Computed values

We ran r2SCAN+rVV10 on single-layer SnSe with the SnS-type structure (at -4% biaxial strain, uniform polarization reversal at fixed lattice, at the transition state) (remark: not checked against measurements) and found that its shortest Sn-Se distance (Sn with 5 neighbors) is 2.69 Å and its longest Sn-Se distance (Sn with 5 neighbors) is 3.02 Å.